Computed values

| Formula | Symmetry | Method | Softest optical mode frequency at q = 0 (negative if unstable) [cm^-1] |
|---|---|---|---|
| ZrHf₂Y | Pmm2, #25 | r2SCAN | 74.02 |
| SnW₃C | Pm3̄m, #221 | PBEsol | -63.22 |